Task: estimate the r2SCAN+rVV10 result for Rb2PtTeS [Imm2].
Answer: energy spacing of the two uppermost valence bands 0.38 eV

Q: What does r2SCAN+rVV10 give for C$_{22}$H$_{30}$N$_{12}$O$_{8}$Zn [#2]?
A: The number of electrons in occupied 3d states per Zn atom is 10, the normalized first moment of the occupied Zn 3d projected density of states about the VBM is -4.09 eV, the number of electrons in occupied 2p states per C atom is 2.7, the normalized first moment of the occupied C 2p projected density of states about the VBM is -5.23 eV, the number of electrons in occupied 2p states per O atom is 4.9 and the normalized first moment of the occupied O 2p projected density of states about the VBM is -3.64 eV.

Q: What does r2SCAN+U shifted to the HSE06 gap give for ZnCo4O8 [C2/m]?
A: The 589 nm index of refraction with vibration direction nearly normal to (001) is 2.44, the n (E ∥ b, λ = 589 nm) is 2.98 and the real part of the refractive index at 589 nm with the electric field 3° off the a axis is 3.03.

Task: estimate the r2SCAN+rVV10 result for CeYGeCl$_{2}$ [#156] (remark: One compound that might be among its lowest competing phases, CeY4Ge4 (structure by analogy, space group P2_12_12_1, with 36 atoms in its primitive cell), went uncalculated, so the energy above the hull may be too low).
Answer: convex hull distance ΔE$_{hull}$ 18 meV/atom

Q: What does DFT-r2SCAN give for Co3Al3Si4 [Im-3m]?
A: The magnitude of C$_{Q}$(Al) is 21.0 MHz, the frequency of the uppermost Al NQR line is 6.31 MHz, the principal component of the electric field gradient at the silicon site is 2.44 ×10²¹ V/m² and the EFG asymmetry parameter η at the Si site is 0.00.

Q: What does DFT-r2SCAN give for MgPd2 [C2/m]?
A: The nearest-neighbour bond length d(Mg–Pd) is 2.68 Å and the shortest Pd–Pd bond length is 2.73 Å.

Task: estimate the r2SCAN+rVV10 shifted to the HSE06 gap result for In$_{5}$ICl$_{4}$ [#12].
Answer: calculated offset of the absorption onset above the band gap 0.08 eV, E$_{onset}$ (direct absorption, α = 10/μm) 2.39 eV, direct-transition absorption coefficient α(589 nm) 2.7 per μm and ideal solar conversion efficiency of a 0.5 micron thick PV cell without phonon-assisted absorption 28.4 %

Task: estimate the r2SCAN+rVV10 result for TlAgIn$_{2}$Cl$_{8}$ [#148].
Answer: effective mass of conduction electrons within the a–b plane 0.59 m₀ and electron effective mass along the c axis 3.7 m₀

Q: What does DFT-r2SCAN give for La$_{4}$ScMg$_{5}$ [#123]?
A: The nearest-neighbour bond length d(Sc–Mg) is 3.18 Å and the nearest-neighbour bond length d(La–Mg) is 3.42 Å.

Task: estimate the r2SCAN+rVV10 result for K$_{3}$TaSe$_{4}$ [#62].
Answer: mean Bader atomic volume of potassium 22.6 Å³, mean Bader atomic volume of tantalum 16.2 Å³ and mean Bader atomic volume of selenium 42.8 Å³

Task: estimate the DFT-r2SCAN result for Sm$_{3}$Cu$_{4}$Ge$_{4}$ [#71].
Answer: R(450 nm) 48 %, R(550 nm) 45 %, R(633 nm) 47 % and R(650 nm) 48 %

Q: What does r2SCAN+rVV10 give for NbW$_{2}$MoS$_{8}$ [#25]?
A: The elastic stiffness constant C$_{44}$ is 13.0 GPa, the elastic stiffness constant C$_{55}$ is 85.3 GPa and the elastic stiffness constant C$_{66}$ is 13.0 GPa.